Relaxed structures from a DFT study of one V atom on free-standing monolayer 1H-WS2 with a vacancy of one W and three of its S neighbours (cut from the upper face)

They can include metastable forms and reference structures, such as a clean host or a free molecule. Learned potentials proposed many of the starting structures, and made any amorphous part.

A slab (S51VW26, net moment 1 μB), relaxed in r2SCAN+rVV10:
78
Lattice="14.2655 8.2362 0 -14.2655 8.2362 0 0 0 17" pbc="T T F"
V 12.773 8.899 6.391
S 0.115 2.013 7.073
S -3.223 1.878 7.27
S 1.65 4.629 7.329
S -1.616 4.689 7.267
S 9.476 7.298 7.336
S -4.795 4.59 7.421
S 4.765 4.56 7.421
S -3.194 7.341 7.422
S 3.194 7.342 7.431
S 6.334 7.324 7.438
S 0.012 7.386 7.384
S -11.1 9.996 7.386
S -7.93 10.045 7.44
S -4.764 10.05 7.448
S -1.583 10.074 7.446
S 7.898 10.075 7.439
S -6.348 12.789 7.427
S -3.143 12.764 7.408
S 0.057 12.807 7.428
S -9.559 7.299 7.457
S -6.362 7.31 7.457
S 1.6 10.08 7.451
S 4.756 10.083 7.465
S 6.307 12.821 7.487
S 3.147 12.855 7.478
S -1.255 15.561 7.922
W -1.468 2.844 8.7
W 1.526 2.792 8.819
W 11.083 8.187 8.809
W -4.733 2.743 8.946
W -3.162 5.48 8.945
W 0.004 5.507 8.874
W -6.345 5.486 9.024
W 3.174 5.491 8.968
W 6.339 5.483 8.989
W -11.13 8.223 9.016
W -7.947 8.227 9.013
W -4.767 8.224 9.012
W -1.586 8.232 8.98
W 1.595 8.237 8.99
W 4.762 8.24 9.014
W 7.949 8.224 8.982
W -9.535 10.964 8.974
W -6.349 10.967 9.004
W -3.181 10.966 9.016
W 0.006 10.974 9.017
W 3.171 10.989 9.026
W 6.343 10.98 9.032
W -1.581 13.603 8.983
W -4.736 13.724 8.956
W 4.717 13.746 9.046
W 1.549 13.722 9.053
S -13.113 7.585 9.922
S -2.903 1.76 10.334
S -1.504 4.483 10.422
S 3 1.867 10.476
S -4.709 4.535 10.539
S 1.511 4.527 10.461
S 4.741 4.556 10.542
S 7.94 4.584 10.539
S -3.155 7.281 10.543
S 0 7.279 10.511
S 9.615 7.325 10.494
S 7.992 10.053 10.55
S -7.932 4.579 10.597
S -6.352 7.315 10.584
S 3.165 7.297 10.558
S 6.368 7.315 10.557
S -9.578 7.376 10.591
S -1.586 10.041 10.57
S 1.584 10.047 10.575
S -7.96 10.07 10.561
S -4.768 10.053 10.577
S 4.759 10.063 10.594
S -3.19 12.828 10.57
S -0.033 12.83 10.609
S 3.107 12.831 10.605

A slab (S51VW26, net moment 3 μB), relaxed in r2SCAN+rVV10:
78
Lattice="14.2655 8.2362 0 -14.2655 8.2362 0 0 0 17" pbc="T T F"
S 0.055 1.743 6.858
S -3.161 1.825 6.892
S 1.608 4.547 6.925
S -1.596 4.558 6.909
S 9.52 7.339 6.909
S -3.134 12.805 6.925
S -1.482 15.553 6.858
S -7.96 4.595 7.036
S -4.772 4.56 7
S 4.755 4.567 6.973
S -9.593 7.324 7.022
S -6.366 7.31 7.011
S -3.182 7.309 6.982
S 0.003 7.325 6.961
S 3.178 7.326 6.983
S 6.344 7.337 6.981
S -11.123 10.016 6.964
S -7.938 10.055 6.989
S -4.756 10.057 6.983
S -1.578 10.071 6.973
S 1.588 10.082 6.988
S 4.752 10.094 7.011
S 7.93 10.089 7
S -6.342 12.807 6.961
S 0.03 12.861 6.964
S 3.126 12.882 7.022
V -0.112 0.065 8.356
W -1.505 2.68 8.395
W 11.191 8.199 8.395
W -4.708 2.718 8.541
W 1.527 2.713 8.454
W 4.733 2.74 8.537
W -3.158 5.459 8.53
W 0.001 5.451 8.484
W 3.164 5.474 8.529
W 6.346 5.494 8.53
W 9.545 5.509 8.484
W -1.585 8.229 8.53
W 1.583 8.235 8.538
W 7.958 8.241 8.53
W -6.34 10.984 8.538
W -3.159 10.995 8.529
W -0.007 11.003 8.537
W -1.587 13.792 8.454
W -9.565 5.522 8.596
W -6.345 5.486 8.579
W -11.178 8.246 8.576
W -7.959 8.239 8.564
W -4.759 8.23 8.554
W 4.758 8.242 8.554
W 3.151 11.009 8.564
W 6.342 10.988 8.579
W 1.535 13.794 8.576
S -12.963 7.484 9.946
S -2.951 1.704 10.018
S -1.533 4.458 10.029
S 9.638 7.335 10.029
S 3.071 1.843 10.084
S -4.72 4.542 10.114
S 1.537 4.506 10.051
S -7.944 4.586 10.142
S 4.753 4.573 10.094
S 7.96 4.6 10.074
S -6.352 7.329 10.127
S -3.156 7.294 10.098
S -0.004 7.278 10.074
S 3.162 7.305 10.101
S 6.37 7.322 10.098
S -9.588 7.376 10.142
S -7.942 10.082 10.106
S -4.746 10.081 10.101
S -1.584 10.069 10.094
S 1.563 10.072 10.106
S 4.742 10.072 10.127
S 7.972 10.052 10.113
S -3.135 12.888 10.052
S -0.061 12.891 10.084
S 3.083 12.852 10.142

A slab (S51VW26, net moment 3 μB), relaxed in r2SCAN+rVV10:
78
Lattice="14.2655 8.2362 0 -14.2655 8.2362 0 0 0 17" pbc="T T F"
S -0.014 1.79 6.823
S 12.708 7.353 6.823
S -3.174 1.832 6.938
S 3.166 1.835 6.953
S -7.918 4.571 7.047
S -4.757 4.563 7.049
S -1.602 4.574 6.965
S 1.595 4.562 6.974
S 4.752 4.561 7.049
S 7.911 4.567 7.034
S -9.499 7.34 6.982
S 0 7.338 7.034
S 9.502 7.336 6.965
S -12.744 7.358 6.986
S -1.574 10.076 7.048
S 7.935 10.073 7.05
S -3.153 12.81 6.973
S -0.006 12.813 6.953
S 3.159 12.792 6.982
S -6.336 7.322 7.06
S -3.17 7.325 7.053
S 3.169 7.319 7.056
S 6.336 7.319 7.054
S -7.938 10.071 7.056
S -4.754 10.069 7.055
S 1.575 10.075 7.056
S 4.756 10.062 7.06
V -0.111 0.064 8.314
W -1.508 2.686 8.441
W 11.186 8.199 8.441
W 1.491 2.677 8.452
W -0.004 5.455 8.543
W 9.539 5.512 8.543
W -11.138 8.226 8.473
W -1.573 13.842 8.452
W 1.573 13.768 8.473
W -4.71 2.719 8.592
W 4.71 2.725 8.599
W -9.545 5.51 8.563
W -6.336 5.486 8.615
W -3.157 5.467 8.591
W 3.154 5.462 8.594
W 6.338 5.483 8.61
W -7.944 8.235 8.606
W -4.751 8.239 8.622
W -1.58 8.241 8.61
W 1.579 8.237 8.613
W 4.754 8.23 8.623
W 7.952 8.236 8.592
W -6.344 10.986 8.613
W -3.153 11.009 8.593
W -0.006 11.03 8.599
W 3.161 10.998 8.606
W 6.347 10.98 8.616
S -2.954 1.705 10.059
S 2.97 1.727 10.077
S -1.533 4.458 10.084
S 1.522 4.455 10.087
S 7.963 4.6 10.148
S -9.612 7.335 10.111
S -0.002 7.276 10.148
S 9.638 7.335 10.084
S -3.097 12.927 10.087
S 3.107 12.892 10.111
S -0.011 13.036 10.077
S -4.725 4.544 10.164
S -7.957 4.594 10.156
S 4.729 4.551 10.166
S -6.352 7.321 10.177
S -3.155 7.3 10.17
S 3.155 7.294 10.172
S 6.366 7.318 10.17
S -7.959 10.065 10.168
S -4.74 10.092 10.171
S -1.576 10.101 10.166
S 1.569 10.096 10.168
S 4.749 10.077 10.177
S 7.967 10.056 10.164
